First-principles data

With DFT (r2SCAN), we obtain for tetragonal BaCu₃SbO₅ [No. 129] an E_form of -1.16 eV/atom. Calculations on orthorhombic YNiSn [No. 62] with the RPA on formation and cohesion (on r2SCAN's orbitals) yield a RPA cohesive energy of 4.73 eV/atom. Calculations on V2OCl4 [P42/m] with r2SCAN+U+rVV10 yield a calculated electronic band gap of 1.05 eV. With DFT (r2SCAN), we obtain for hexagonal Ti₂Ru₂Si [No. 194] a V/N of 14.0 A^3/atom. With LAK, we obtain for rhombohedral Th₃BiSb₃ [No. 161] a calculated difference between the direct and fundamental band gaps (LAK) of 0.10 eV. With r2SCAN+rVV10, we obtain for orthorhombic LiMg₂BiTe [No. 24] a crystal density of 4.48 g/cm3, an energy above the convex hull of competing phases of 56 meV per atom and an E_coh of 2.73 eV/atom. Calculations on monoclinic SrY₃HfN₅ [No. 11] with DFT (r2SCAN) yield an E_form of -1.81 eV/atom. Calculations on monoclinic ZnSn₂Sb₂ [No. 5] with r2SCAN+rVV10 yield a V/N of 31.8 A^3/atom. With HSE06, with r2SCAN's spin-orbit correction, we obtain for trigonal In₁₃P₁₁S₃ [No. 143] (light: lamp, lifetime: 1, gap: HSE06, bands: semilocal) a calculated band-gap energy (E_g) in the PV cell of 1.64 eV. With r2SCAN+rVV10, we obtain for Ti2VTeSe4 [P3] a crystal density of 5.62 g/cm3, an energy above the convex hull of competing phases of 17 meV per atom, an E_coh of 4.67 eV/atom and a N(E_F) of 0.35 per eV per atom. With DFT (r2SCAN), we obtain for Cu2Au4O3 [P-3m1] a calculated electronic band gap of 0.00 eV. Calculations on tetragonal Zn₄PF₅ [No. 115] with r2SCAN+rVV10 yield a crystal density of 4.62 g/cm3, an energy above the convex hull of competing phases of 48 meV per atom and an E_coh of 3.45 eV/atom.